{"formula": "the gas-phase dissociative electron attachment e⁻ + ZrH(NHMe)3 → ZrH(NHMe)2⁻ + NHMe", "xc": "B2GP-PLYP-D3(BJ)//ωB97X-D3(BJ)", "remark": "not checked against measurements", "0 K thermochemical limit for the reaction [eV]": 3.92}
{"formula": "gas-phase dissociative ionization e⁻ + SnH3(SMe) → SnH2(SMe)⁺ + H + 2 e⁻", "xc": "PBE0-D3(BJ)//ωB97X-D3(BJ)", "remark": "not checked against measurements", "0 K thermochemical limit for the reaction [eV]": 9.97}
{"formula": "gas-phase ion-pair dissociation e⁻ + YF3 → YF2⁺ + F⁻ + e⁻", "xc": "CCSD(T)//ωB97X-D3(BJ)", "remark": "not checked against measurements", "0 K thermochemical limit for the reaction [eV]": 9.86}
{"formula": "gas-phase ion-pair formation e⁻ + MnMe(CO) → MnMe⁻ + CO⁺ + e⁻", "xc": "B2GP-PLYP-D3(BJ)//ωB97X-D3(BJ)", "remark": "not checked against measurements; spin-contaminated; a structure keeps a stray imaginary mode", "0 K thermochemical limit for the reaction [eV]": 13.71}
{"formula": "dissociative electron attachment to gas-phase BF3(NH3) producing BF3⁻ and NH3", "xc": "PBE0-D3(BJ)//ωB97X-D3(BJ)", "remark": "not checked against measurements", "0 K thermochemical limit for the reaction [eV]": 1.32}
{"formula": "dissociative electron attachment to gas-phase PClBr2 yielding PBr2⁻ + Cl", "xc": "PBE0-D3(BJ)//ωB97X-D3(BJ)", "remark": "not checked against measurements", "0 K thermochemical limit for the reaction [eV]": 1.49}
{"formula": "gas-phase ion-pair dissociation e⁻ + CrO2I2 → CrOI2⁺ + O⁻ + e⁻", "xc": "B2GP-PLYP-D3(BJ)//ωB97X-D3(BJ)", "remark": "not checked against measurements; the double hybrid and the other functionals disagree; a ground state's spin is unsure", "0 K thermochemical limit for the reaction [eV]": 14.55}
{"formula": "reaction CoCl2(C2H4)(g) + e⁻ → CoCl(C2H4)⁺(g) + Cl(g) + 2e⁻", "xc": "PBE0-D3(BJ)//ωB97X-D3(BJ)", "remark": "not checked against measurements", "0 K thermochemical limit for the reaction [eV]": 11.14}